r²SCAN run on orthorhombic Nb3C4 [Immm] finished: N(E) within ~0.2 eV of E_F = 0.449 states/eV per atom
LDA run on SnGe3Se3Te [Pm] finished: mean atomic volume = 24 Å^3/atom